the reaction TaI5* + H* → TaI4* + HI* on Al-terminated Al3Ta(110) precovered with 17.2 H per nm², 1.4 nm² cell
functional: RPBE//rev-vdW-DF2
remark: the surface itself rearranges; it may split as it lands; the barrier may be too high, as the path starts above the reactants' lowest state; the layer rearranges into a higher form than its reference, and a lower one may exist; the search may have missed a lower arrangement of the layer; may include a further rebuilding of the surface; the path's real top is probably higher; only an estimate, as no saddle converged
ETS − EIS, with the reactants adsorbed separately as the initial state: 3.26 eV

hexagonal lanthana (P-3m1, no. 164), carbon-on-oxygen substitution, net magnetization 1 μB (q = +5), 0 μB (q = +4), metastable geometry for q = +5
functional: HISS
remark: it has rearranged away from the named sites; one charge is never the lowest (negative U); an unsure charge correction; the host itself traps this carrier about as well; this method missed its lab check
(5+/4+) defect level above the top of the valence band: 1.03 eV
(5+/4+) defect level below the bottom of the conduction band: 4.86 eV

indium arsenide (InAs) (F-43m, no. 216), [111] compression with full transverse and shear relaxation
functional: DFT-r2SCAN
deformation energy (0.8% compressive strain): 0.5 meV/atom
deformation energy (2% compressive strain): 3.3 meV/atom
deformation energy (4% compressive strain): 13.5 meV/atom
deformation energy (6% compressive strain): 30.6 meV/atom
deformation energy (8% compressive strain): 54.4 meV/atom
deformation energy (10% compressive strain): 84.7 meV/atom

aqueous cleavage of the Si-Si bond of SiF3-SiH2BH3⁻ (a cluster model of boron-doped silicon) by water, +3 explicit H2O, pure H2O, associative
functional: DLPNO-CCSD(T)/CBS//B3LYP-D4 plus ωB97M-V/SMD solvation
remark: this method missed its lab check
ΔGRC relative to isolated reactants (T = 25 °C): 24.9 kJ mol⁻¹
G_rel of the 1st TS (Si–O formation with 2-fold H transfer, 25 °C, separated reactants as reference): 77.5 kJ mol⁻¹
relative Gibbs energy of the intermediate adduct (25 °C, separated reactants taken as zero): 56.1 kJ mol⁻¹
ΔG(separated reactants → TS2) at 25 °C (H transfer with Si–Si bond breaking): 155.8 kJ mol⁻¹
Gibbs free energy of the product complex relative to the separated reactants at 25 °C: -74.5 kJ mol⁻¹